Calculated properties

Crystal & Symmetry & System & Theory & Remark & Result \\
\hline
an O vacancy near the interface of HfO2 on GaAs(110) & - & 2.0 Å into the amorphous HfO2 from interface 1, the upper (110) face of GaAs against HfO2, at a site bonded to 3 Hf & HSE06 hybrid DFT & one site in one model & net spin polarization N↑ − N↓ in charge state -1 1 Bohr magnetons; shortest Hf-Hf distance across the vacancy in charge state -1 3.12 Å; largest local magnetic moment by Hirshfeld analysis, on Hf, charge state -1 0.44 Bohr magnetons \\
hydroxylated m-HfO$_{2}$($\bar{1}$11) surface with terminal OH, bridging OH and H$_{2}$O coverages of 2.3, 2.3 and 2.3 nm⁻² & - & C atom (in C5H7O2; bonded to H and 2 C) of reacted acetylacetone (enol) (split into C5H7O2 (on Hf) and H (on O)), surface coverage 0.76 nm⁻² & HSE06 ΔSCF on r²SCAN+rVV10 geometries & not checked against measurements; other products may be lower & chemical shift ΔE$_{b}$ of the C 1s photoelectron line, taking C attached to H and 2 other C in gaseous acetylacetone as zero -1.13 eV \\
amorphous In-Ga-Zn oxide (In:Ga:Zn = 3:1:1) & - & In atom (bonded to 5 O; to 6 O without the defect; 3.86 Å from the defect) at an O vacancy holding one H (charge -1; as H on metal; the missing O was bonded to 4 In; nearest metals In at 2.1 Å, In at 2.1 Å, In at 2.5 Å, In at 2.6 Å and In at 2.8 Å) & HSE06 on r²SCAN geometries & such values missed their lab check, which had only other elements; a learned potential made the glass; it may ionize in a larger cell; metals trap two of the electrons, and in HSE06 such forms are almost never as stable as charge +1; the sign means little, as η is near 1 & QCC C_Q for In-115 -205 MHz \\
bare Ir(111) surface & - & band of the skeletal bend at N bonded to two C and two Ir (mixed with the rock of CH3 bonded to N; the highest in wavenumber of 3 such; one mode per cell) at the reacting site before the step NMe2* + H* → HNMe2 (earlier: HNMe2 dissociates at a bond to H), cell covering 1.0 square nanometres & DFT (PBEsol) & such values missed their lab check in r2SCAN+rVV10 & harmonic vibrational frequency 510 cm^-1 \\
low-density a-InGaZnO$_{4}$ (ρ = 5.24 g/cm³) & - & O atom (bonded to 1 In, 2 Ga and 1 Zn; 2.99 Å from the defect) at interstitial H (charge +1; as a hydroxyl; nearest metals Ga at 2.4 Å, Ga at 2.6 Å, In at 2.8 Å, In at 3.1 Å and Zn at 3.3 Å) & r2SCAN meta-GGA & such values missed their lab check; a learned potential made the glass; includes a lasting rearrangement of the glass & NQCC C_Q for ¹⁷O -2.18 MHz; quadrupolar asymmetry 0.28 \\
reaction Ru(dmpd)2* → Ru(CH3C(CH)CHC(CH2)CH3)(dmpd)* + H* on Ru(0001) precovered with 7.5 O per nm² & - & 1.59 nm² cell, dmpd: 2,4-dimethylpentadienyl & optB88-vdW//rev-vdW-DF2 & the same calculation in rev-vdW-DF2 missed its lab check on clean surfaces' barriers & forward barrier E$_{a}$,fwd, referenced to the adsorbed reactant 0.52 eV; coverage-induced shift of the transition-state energy from its clean-surface value, both relative to the gas phase 0.33 eV \\
orthorhombic PtSi & Pnma & freestanding NW (wire axis ∥ [010], D = 1.35 nm), 34 atoms per unit cell, composition Pt$_{17}$Si$_{17}$, T = 300 K, transport along the wire axis, projected onto atomic spheres & r2SCAN meta-GGA & - & G$_{undercoordinated}$/G$_{total}$ (ballistic) 68.0 % \\
zinc-blende GaAs & F-43m & Te on As's site next to Zn on Ga's site, in its lowest form at each charge & DD-r²SCAN & - & lowest principal value of the force dipole tensor at defect charge q = 0 (positive when it dilates the crystal) 4.6 eV; intermediate principal elastic dipole component, charge 0 (sign convention: positive = expansive) 5.5 eV; largest principal value of the elastic dipole tensor in charge state 0 (positive for lattice expansion) 5.5 eV \\